Computed values

r2SCAN meta-GGA gives monoclinic scandium vanadate (P2/c) an electron effective mass at 9° from [10−1] of 3.1 m_e, an electron effective mass me* along the b direction of 3.6 m_e and an electron effective mass at 11° from [101] of 7.4 m_e.
r²SCAN+rVV10 predicts that C6H12N4OS (P-1) has an electron effective mass at 10° from the c axis of 3.0 m_e, an electron effective mass m* along a direction tilted 11° from the reciprocal axis a* of 8.1 m_e and a conduction-band effective mass 9° off the ac-plane normal of 30 m_e.